First-principles data

## fluorinated (1̄11) surface of monoclinic HfO₂ with 18.3 fluorine atoms per square nanometer, one impact of a neutral 25 eV Ar atom, incident along the normal, aimed at a point 0.1 Å from the middle of the widest gap between the top atoms, on a line that passes 1.73 Å from F 1.0 Å above the top and 1.85 Å from F 0.3 Å above the top, slab at 0 K, at the moment of the greatest force on the projectile
DFT-r2SCAN results
remark: not checked against measurements; one trajectory, not a mean
potential energy (relative to the slab at rest and the projectile far away): 17.91 eV

## Ta((CH₃)₃CN)(N(CH₃)₂)3 + CH₃OH → Ta((CH₃)₃CNH)(N(CH₃)₂)3(CH₃O) addition channel in the gas phase
ωB97X-D3(BJ) results
Hirshfeld charge on the Ta in the first reactant: 0.67 e
H-O distance (reacting bond in the second reactant): 0.96 Å
H-O Mayer bond order (reacting bond in the second reactant): 0.98

## diamond cubic silicon (space group Fd3̄m), W substitutional, charge 0, spin 1, about Td symmetry, nucleus: Si with 3 Si at 2.36 Å and 1 W at 2.45 Å, 2.45 Å from the atom with the most spin, mean of 4 alike
DFT-HSE06 results
remark: the isotropic part lacks core polarization
isotropic ²⁹Si hyperfine coupling a: 34.0 MHz
axial ²⁹Si hyperfine coupling b (A∥ = a + 2b): 1.30 MHz

## non-crystalline In–Ga–Zn oxide with [In]:[Ga]:[Zn] = 5:1:3, O atom (bonded to 4 In; 2.70 Å from the defect) at interstitial H (charge +1; as a hydroxyl; nearest metals Zn at 2.2 Å, Ga at 2.4 Å, In at 2.5 Å, In at 2.8 Å and In at 2.9 Å)
HSE06 on r2SCAN geometries results
remark: such values missed their lab check; a learned potential made the glass
quadrupole coupling C_Q of ¹⁷O: -1.43 MHz

## gas-phase reaction [Cu(NEtMe)]2 → 2 Cu(NEtMe)
r2SCAN-D4//PBE0-D3(BJ) results
remark: not checked against measurements
dissociation enthalpy at 298 K: 251.5 kJ/mol

## 2H-tungsten diselenide, S-on-Se substitution, chemical potentials referenced to the elemental phases
rev-vdW-DF2 with HSE06 band edges results
remark: not checked against measurements
formation energy with Fermi level in mid gap: -0.47 eV
most stable charge with Fermi level in mid gap: 0.00 e

## reaction of BCl₃ with HCOOH to form BCl₂OCHO and HCl in the gas phase
ωB97M-V//ωB97X-D3(BJ) results
Eckart tunneling factor at the highest transition state (100 °C): 1
Eckart tunneling factor at the highest transition state (200 °C): 1
Eckart tunneling factor at the highest transition state (300 °C): 1
Eckart tunneling factor at the highest transition state (400 °C): 1

## an isolated pair of neutral Si and As atoms, lowest electronic state found, spin-unrestricted
scalar-relativistic r2SCAN results
expectation value of S² (1.8 Å apart): 0.76
expectation value of S² (2 Å apart): 0.76

## free-standing (101) slab of nonpolar orthorhombic (Pbcn) ZrO₂ with 12 cation layers, Miller indices referred to a 5.0 × 5.6 × 5.2 Å cell, clean surface
r2SCAN+rVV10 results
remark: not checked against measurements; the Pbcn crystal isn't quite a minimum; the film left that phase as it relaxed, and what it became depends on the search
mean cation Bader charge in cation layer 1 (counted from the surface, mean of both faces): 2.63 e
mean cation Bader charge in cation layer 2 (counted from the surface, mean of both faces): 2.64 e
mean cation Bader charge in cation layer 3 (counted from the surface, mean of both faces): 2.66 e
mean cation Bader charge in cation layer 4 (counted from the surface, mean of both faces): 2.66 e
mean cation Bader charge in cation layer 5 (counted from the surface, mean of both faces): 2.66 e
mean cation Bader charge in cation layer 6 (counted from the surface, mean of both faces): 2.66 e

## gas-phase dissociative electron attachment e⁻ + n-C5H12 → CH3CH2CHCH2CH3⁻ + H, parent molecule: pentane
ωB97M-V//ωB97X-D3(BJ) results
remark: not checked against measurements
thermochemical threshold energy at 0 K: 4.23 eV

## F-modified α-quartz SiO₂(0001) with F in place of 3.5 OH per nm², on a surface of 9.7 geminal silanols per nm², reaction OH(surface) + HF(g) → F(surface) + H2O(g), 1.44 nm² supercell
rev-vdW-DF2//r2SCAN+rVV10 results
remark: not checked against measurements
mean reaction energy (from zero up to this coverage): -0.15 eV
mean reaction energy (from 0.7 per nm² up to this coverage): -0.17 eV

## HfZrO4 (space group Pc), interstitial Br, an ordered alloy, in the lowest form on its migration path
DFT-HSE06 results
remark: a rival form or path lies close; not checked against measurements
relaxation volume (charge +1, Fermi level at the valence band top): 19.0 Å³
relaxation volume (charge +1, Fermi level at the conduction band bottom): 20.8 Å³